| crystal | case | method | N 2p character of the orbital vacated on vertical ionization [%] | As 4p character of the orbital vacated on vertical ionization [%] | N 2s character of the orbital vacated on vertical ionization [%] | As 4s character of the orbital vacated on vertical ionization [%] | fraction of the orbital vacated by vertical ionization not spanned by the occupied free-atom shells [%] | RMS radius of the vertically ionized orbital [Å] |
|---|---|---|---|---|---|---|---|---|
| gaseous AsN | name: arsenic mononitride | ωB97M-V//ωB97X-D3(BJ) | 64 | 16 | 11 | 5 | 4 | 1.4 |